Calculated properties

r2SCAN ΔSCF on r2SCAN+rVV10 geometries gives an O atom (in O2; bonded to O, and to Ga of the surface; accepting an H bond from N) of reacted O3 (split into H2NO (with NH2 from the slab, with no bond to the surface) and O2 (on Ga)) on GaN (101̄0) face with all top gallium sites singly occupied by NH₂ and all top nitrogen sites singly occupied by hydrogen (adsorbate coverage of 1.01 per nm²) (remark: its lab check passed, but had no case like this; other products may be lower) a core-level O 1s binding energy (from the vacuum level of the adsorbate-free surface, calibrated to one measured line) of 536.15 eV.

PBEsol ΔSCF on r2SCAN+rVV10 geometries predicts that a surface O atom (bonded to 2 Hf, and to Al of the adsorbate; 0.1 Å above the adsorbate-free surface's top heavy atom) beside reacted AlCl3 (split into AlCl2 (on Hf and O) and Cl (on Hf)) on clean m-HfO₂(001) (adsorbate coverage of 0.95 per nm²) (remark: its lab check passed, but had no case like this; the surface is metastable, as it has a lower form; other products may be lower) has a core-level O 1s binding energy (from the vacuum level of the adsorbate-free surface, calibrated to one measured line) of 536.32 eV and a core-level O 1s binding-energy shift (relative to the substrate's own line) of 0.14 eV.

PBEsol ΔSCF on r2SCAN+rVV10 geometries predicts that a surface O atom (bonded to Si, and to Mn of the adsorbate; accepting an H bond from O; 0.4 Å below the adsorbate-free surface's top heavy atom) beside the adsorbed product of the step O-H* + Mn(EtCp)2 → O-Mn(EtCp)* + EtCpH on α-cristobalite SiO2(101) with 4.9 single silanols per nm² (coverage 0.61 per nm²) (remark: its lab check passed, but had no case like this; the product may have lower forms) has a core-level O 1s binding energy (from the vacuum level of the adsorbate-free surface, calibrated to one measured line) of 536.29 eV and a core-level O 1s binding-energy shift (relative to the substrate's own line) of -1.66 eV.

HSE06 ΔSCF on r2SCAN+rVV10 geometries predicts that a surface O atom (bonded to Zr, and to Hf of the adsorbate; 0.6 Å above the adsorbate-free surface's top heavy atom) beside the adsorbed product of the step O-H* + O-Hf(NMe2)3* → (O)2Hf(NMe2)2* + HNMe2 (earlier: Hf(NMe2)4 binds at O-H and loses NMe2 as HNMe2) on hydroxyl-covered monoclinic ZrO₂(1̄11) with a bridging OH density of 4.5 × 10¹⁴ cm⁻² (adsorbate coverage of 0.75 per nm²) (remark: its lab check passed, but had no case like this; the product may have lower forms) has a core-level O 1s binding energy (from the vacuum level of the adsorbate-free surface, calibrated to one measured line) of 533.52 eV and a core-level O 1s binding-energy shift (relative to the substrate's own line) of -1.11 eV.

RPBE ΔSCF on r2SCAN+rVV10 geometries predicts that an O atom (in OH; bonded to H, and to 2 Cu of the surface) of the adsorbed product of the step H2O → OH* + H* (H2O dissociates at a bond to H) on Cu(110) (clean surface) (adsorbate coverage of 0.93 per nm²) (remark: the product may have lower forms) has a core-level O 1s binding energy (from the Fermi level, calibrated to one measured line) of 530.51 eV.

RPBE ΔSCF on r2SCAN+rVV10 geometries predicts that a surface O atom (bonded to 3 Ti, and to Al of the adsorbate; level with the adsorbate-free surface's top heavy atom; one of 2 alike) beside the adsorbed product of the step O-H* + AlMe3 → O-AlMe2* + CH4 on TiN(111) covered by 2/3 ML O + 1/3 ML OH, both on the N sites that continue the bulk lattice (adsorbate coverage of 1.08 per nm²) (remark: its lab check passed, but had no case like this; an idealized termination; the product may have lower forms) has a core-level O 1s binding energy (from the Fermi level, calibrated to one measured line) of 530.73 eV.

PBEsol ΔSCF on r2SCAN+rVV10 geometries gives an O atom (bonded to C, and to Zn of the surface; O-C 1.17 Å, O-surface Zn 2.27 Å) of intact adsorbed Mo(CO)6 on hydroxylated wurtzite ZnO(0001) with a bridging OH density of 5.6 × 10¹⁴ cm⁻² (adsorbate coverage of 0.92 per nm²) (remark: its lab check passed, but had no case like this; the slab has an unscreened polarization field; the slab's own field lowers the top's lines by roughly 0.2 eV against the substrate's; a bond of the surface opens) a core-level O 1s binding energy (from the vacuum level of the adsorbate-free surface, calibrated to one measured line) of 536.14 eV and a core-level O 1s binding-energy shift (relative to the substrate's own line) of 2.62 eV.

r2SCAN ΔSCF on r2SCAN+rVV10 geometries gives a surface O atom (bonded to H and 3 Mg, and to Mg of the adsorbate; 0.1 Å above the adsorbate-free surface's top heavy atom; one of 2 alike) beside the adsorbed product of the step O-Mg(C5H5)* + O3 → O-Mg(C5H5O3)* (earlier: MgCp2 binds at O-H and loses Cp as CpH) on hydroxylated MgO(111) surface with 13.1 bridging OH groups per nm² (adsorbate coverage of 1.09 per nm²) (remark: its lab check passed, but had no case like this; the product may have lower forms) a core-level O 1s binding energy (from the vacuum level of the adsorbate-free surface, calibrated to one measured line) of 534.45 eV, a core-level O 1s binding-energy shift (relative to the substrate's own line) of 2.22 eV, an initial-state part of the O 1s shift (relative to the substrate's own line) of 1.67 eV and a final-state (screening) part of the O 1s shift (relative to the substrate's own line) of 0.55 eV.

PBEsol ΔSCF on r2SCAN+rVV10 geometries predicts that an O atom (bonded to C, and to Al of the surface) of intact adsorbed CO2 on amorphous Al₂O₃ with a surface fluorine density of 7.2 nm⁻² (adsorbate coverage of 0.90 per nm²) (remark: its lab check passed, but had no case like this; one small patch, and a learned potential made the glass; the surface is metastable, as it has a lower form) has a core-level O 1s binding energy (from the vacuum level of the adsorbate-free surface, calibrated to one measured line) of 542.41 eV and a core-level O 1s binding-energy shift (relative to the substrate's own line) of 4.67 eV.

HSE06 ΔSCF on r2SCAN+rVV10 geometries predicts that a surface O atom (bonded to H and Al; accepting an H bond from N, donating an H bond to O; level with the adsorbate-free surface's top heavy atom) beside reacted NH3 (turned into NH4 (with H from the slab, with no bond to the surface)) on AlN(0001) with three OH and one H₂O per four outermost Al atoms, one on each (adsorbate coverage of 1.00 per nm²) (remark: its lab check passed, but had no case like this; the slab has an unscreened polarization field; the surface is metastable, as it has a lower form; the slab's own field lowers the top's lines by roughly 0.55 eV against the substrate's; other products may be lower) has a core-level O 1s binding energy (from the vacuum level of the adsorbate-free surface, calibrated to one measured line) of 536.00 eV.

HSE06 ΔSCF on r2SCAN+rVV10 geometries gives a surface O atom (bonded to 2 La, and to C of the adsorbate; 1.6 Å above the adsorbate-free surface's top heavy atom) beside reacted hexafluorobutadiene (split into 3 × F (on La) and C4F3 (on La and O)) on bare hexagonal La2O3(0001) (coverage 0.83 per nm²) (remark: its lab check passed, but had no case like this; other products may be lower; a little less sure, as it converged slowly) a core-level O 1s binding energy (from the vacuum level of the adsorbate-free surface, calibrated to one measured line) of 537.86 eV.

r2SCAN ΔSCF on r2SCAN+rVV10 geometries gives an O atom (bonded to Mo, and to Ga of the surface) of intact adsorbed MoO2Cl2 on bare In0.5Ga0.5As(110) (coverage 0.69 per nm²) (remark: its lab check passed, but had no case like this; the alloy is an ordered stand-in; less sure, as electrons probably drifted into a level that the hole pulls down) a core-level O 1s binding energy (from the vacuum level of the adsorbate-free surface, calibrated to one measured line) of 535.89 eV.

PBEsol ΔSCF on r2SCAN+rVV10 geometries gives an O atom (bonded to C) of intact adsorbed COS on Ru(0001) (clean surface) (adsorbate coverage of 0.99 per nm²) (remark: its lab check passed, but had no case like this; at best metastable, as a reacted form is lower) a core-level O 1s binding energy (from the Fermi level, calibrated to one measured line) of 532.71 eV.